First-principles data

[DFT-PBEsol] KNaCdSiS2Se2 (space group P1): lowest zone-centre optic mode frequency (negative when imaginary) = 56.70 cm-1, one-third of the trace of the high-frequency dielectric tensor = 5.330, directionally averaged long-wavelength refractive index = 2.309
[DFT-PBEsol] ordered In0.75Ga0.125Al0.125P (space group R3m): lowest zone-centre optic mode frequency (negative when imaginary) = 28.87 cm-1
[DFT-r2SCAN] PdCuSc2 (space group Fm-3m), on the lattice of PdCuAl2: lowest zone-centre optic mode frequency (negative when imaginary) = 159.4 cm-1
[DFT-HSE06] CaAg2SiSTe3 (space group Cm): lowest zone-centre optic mode frequency (negative when imaginary) = 22.65 cm-1
[PET-OMat-S (machine-learned potential)] ordered Cd0.5Zn0.5GeSb2 (space group I-4): lowest zone-centre optic mode frequency (negative when imaginary) = 29.96 cm-1
[MACE-MPA-0 (machine-learned potential)] MgCdZn5O7 (space group R3m): lowest zone-centre optic mode frequency (negative when imaginary) = 35.37 cm-1
[PET-OMAD-S (machine-learned potential)] SrCd5 (space group P6/mmm): lowest zone-centre optic mode frequency (negative when imaginary) = 37.81 cm-1
[DFT-PBEsol] chalcopyrite silver indium sulfide (space group I-42d), uniaxially strained by +2% along [100], zero transverse strain: lowest zone-centre optic mode frequency (negative when imaginary) = 36.15 cm-1
[DFT-r2SCAN] KIrS2 (space group R3m): lowest zone-centre optic mode frequency (negative when imaginary) = 106.8 cm-1, one-third of the trace of the high-frequency dielectric tensor = 7.738, directionally averaged long-wavelength refractive index = 2.782
[SevenNet-l3i5 (machine-learned potential)] BaReN3 (space group Cmcm): lowest zone-centre optic mode frequency (negative when imaginary) = 52.30 cm-1
[PET-MAD-S 1.6 (machine-learned potential)] Na2BaP2 (space group I4/mmm): lowest zone-centre optic mode frequency (negative when imaginary) = 102.2 cm-1
[DFT-r2SCAN] ordered Cs0.5Rb0.5AgS (space group P4mm): lowest zone-centre optic mode frequency (negative when imaginary) = 44.78 cm-1
[DFT-PBEsol] ordered Ge0.5Si2.5C (space group Amm2), cell parameters taken from SnSi5C2: lowest zone-centre optic mode frequency (negative when imaginary) = 81.30 cm-1
[DFT-PBEsol] Ga2B5N6P (space group R3m): lowest zone-centre optic mode frequency (negative when imaginary) = 85.41 cm-1
[DFT-PBEsol] ScYSe3 (space group P21/m), on the lattice of ScBiSe3: lowest zone-centre optic mode frequency (negative when imaginary) = 40.36 cm-1
[DFT-r2SCAN] Sn2SiC (space group P3m1), under uniaxial strain of -1% in the [0001] direction: lowest zone-centre optic mode frequency (negative when imaginary) = 58.37 cm-1